DFT results

| crystal | case | functional | remark | surface excess energy per unit area relative to the parent crystal and gaseous NH3 at 0 K, averaged over both sides [J m-2] | total energy referenced to the bulk monoclinic (P21/c) crystal and isolated NH3 molecules at T = 0 K [meV per cation] | energy relative to the most stable structure found for this film [meV per cation] |
|---|---|---|---|---|---|---|
| a free-standing (101) film of 8 cation layers cut from polar orthorhombic (Pca21) Hf0.5Zr0.5O2 | polar axis c, Hf and Zr in alternate planes, with 3 NH3 taken up on each face per 37 Å² cell | r2SCAN+rVV10 | not checked against measurements; includes the effect of the field from its faces' net charge; it may have no barrier to the lower form; only metastable | 0.653 | 226.2 | 44 |